Simulation summary

Q: What does r²SCAN+rVV10 on r²SCAN geometries give for brittle cleavage along a (111) sheet of Rh solutes occupying Al lattice sites in Al (aluminum) in Fm-3m (3.63 Rh atoms/nm² (1 per 4 primitive surface cells), charge-neutral supercell, cleaved between atomic layers 2.30 Å apart) (remark: the same calculation in r2SCAN missed its lab check)?
A: The change in relaxed ideal work of fracture per Rh atom (energy at the new surface minus that in the bulk, negative if embrittling) is 0.14 eV and the relative change in relaxed cleavage energy compared with the pristine crystal is 3.6 %.